First-principles data

[r2SCAN on HSE06 geometries] α-alumina (R-3c, no. 167), Mg(Al)–Y(Al), net charge +1, spin quantum number 1, approx. C1 local symmetry: net spin on all the Al atoms = -0.03 electrons, net spin on all the Mg atoms = 0.00 electrons, net spin on all the O atoms = 2.02 electrons, net spin on all the Y atoms = 0.01 electrons